DFT results

r2SCAN run on monoclinic Cu3AsSe3S (Cm, no. 8) finished: volume = 21 Å³/atom
the study of a defect (r²SCAN+rVV10, against HSE06's band edges) run on hexagonal Na6ZnS4 (P63mc, no. 186), P-for-S substitution (P_S) finished: formation energy of the defect with the Fermi level at mid-gap, under growth conditions that favour it = 1.54 eV
r2SCAN run on monoclinic Ca7MnV8O16(10-1) surface (C2, no. 5) finished: VBM depth below vacuum = 2.2 eV
r2SCAN run on Ti5Co2Zn4 (Pbam) finished: crystal density = 6.47 g cm⁻³, E_hull (compound itself excluded from the hull) = 15 meV/atom, cohesion energy = 3.83 eV/atom, DOS at the Fermi level = 0.50 per eV per atom
r2SCAN run on orthorhombic Ca2CdO3(001) surface (Cmcm, no. 63) finished: VBM depth below vacuum = 4.6 eV
PBEsol run on orthorhombic Ag6InSb (Pmm2, no. 25) finished: crystal density = 10.09 g cm⁻³, E_hull (compound itself excluded from the hull) = 9 meV/atom, DOS at the Fermi level = 0.27 per eV per atom
r2SCAN run on tetragonal Pd7InGe2(116) surface (I4/mmm, no. 139) finished: γ_surf = 1.3 J/m^2
r²SCAN+rVV10 run on orthorhombic Zn5Te4Se (Imm2, no. 44) finished: heat of formation = -0.6 eV/atom